Calculated properties

According to r2SCAN+rVV10, Te substituting for S in RbCrS2O8 [P-3] (1 in 6) has a total spin moment per cell of 9 μ_B and a maximum local spin moment of 2.531 μ_B.